Simulation summary

RPA on RPBE's orbitals, for r2SCAN's lowest face predicts that CrB-type niobium monoboride has a surface energy by the RPA of 3.44 J/m².

RPA on RPBE's orbitals, for r2SCAN's lowest face predicts that Sc2SiTe in No. 166 has a surface energy by the RPA of 0.80 J/m².

RPA on RPBE's orbitals, for r2SCAN's lowest face gives Sb2ScZr3 in No. 99 a surface energy by the RPA of 1.29 J/m².

RPA on RPBE's orbitals, for r2SCAN+rVV10's lowest face predicts that C3HfNb2 in No. 164 has a surface energy by the RPA of 1.96 J/m².